{"formula": "YNiSi", "sg": "P4/nmm", "xc": "DFT (LDA)", "volume [Å³ per atom]": 16.8}
{"formula": "Mg3HgSe2Te2", "sg": "P3m1", "xc": "AM05", "volume [Å³ per atom]": 30.4}